SevenNet-0 (machine-learned potential) run on Mg2TaN3 (C2/c, monoclinic) finished: VRH shear modulus G = 65.44 GPa, E_Hill = 170.2 GPa, Voigt-Reuss-Hill Poisson ratio ν_VRH = 0.301, vL (polycrystal) = 6.194 km s⁻¹, transverse elastic wave velocity in the polycrystal = 3.307 km s⁻¹, Debye temperature ΘD from the average sound velocity = 473.1 K
r2SCAN-L run on TiPtCu4 (F-43m), Ta substituting for Ti, 1 in 4 (remark: doubtful: it includes the strain energy of another functional's geometry) finished: substitutional energy = 0.58 eV
SCAN+rVV10 run on TiAlO3 (Pnma, orthorhombic) finished: largest single-site spin moment (m_max) = 0.922 μB
DFT (r2SCAN) run on BaAu3Si (P21/m, monoclinic), silicon-site tin, 1 in 6 finished: lattice constant a = 4.709 angstrom, lattice parameter b = 9.306 angstrom, c-axis lattice parameter = 5.314 angstrom, doped-site bond distance d_avg, averaged over the 6 nearest neighbours = 2.741 angstrom, atomic volume change ΔΩ/Ω0 = 2.389 %
DFT (PBEsol) run on IrPTe (001) surface (Pbca, orthorhombic), 18.3 Å film finished: surface energy γ = 0.88 J/m^2
DFT (PBEsol) run on Hf2ZrNbN4 (I-4m2) finished: electronic density of states near the Fermi level (within about 0.4 eV) = 0.372 states/eV per atom
DFT (PBEsol) run on ordered SnS0.25Se1.75 (Cm, monoclinic), atomically thin sheet, 2 layers (remark: doubtful) finished: ionisation energy = 5.99 eV
DFT (r2SCAN) run on SrAcFeO4 (I4mm, tetragonal), iron-site cobalt, 1 in 5 finished: lattice constant a = 3.884 angstrom, c-axis lattice parameter = 12.98 angstrom, doped-site bond distance d_avg, averaged over the 4 nearest neighbours = 1.920 angstrom, atomic volume change ΔΩ/Ω0 = -1.143 %
hybrid DFT (HSE06) run on ZrCoBC (P4/nmm) finished: electronic density of states near the Fermi level (within about 0.2 eV) = 0.169 states/eV per atom
DFT (r2SCAN) run on B3P2As (11-20) surface (P3m1, trigonal), 6.5 Å film finished: nearest-neighbor distance averaged over all atoms = 1.931 angstrom, film thickness (nucleus to nucleus) = 5.487 angstrom, minimum distance between any two atoms = 1.889 angstrom
DFT (PBEsol) run on Cr2PdTe6, neutral chromium vacancy in a sheet, 36-atom cell (remark: doubtful: the moment doesn't fit the electron count, so bands are partly filled on this k-mesh) finished: net magnetic moment of the simulation cell (spin only) = 16.65 μB, largest single-site spin moment (m_max) = 2.693 μB
PBEsol+SOC run on Ca2NiN2 (I4/mmm, tetragonal) finished: largest single-site spin moment (m_max) = 0.923 μB, maximum magnitude of the site-projected orbital moment = 0.014 μB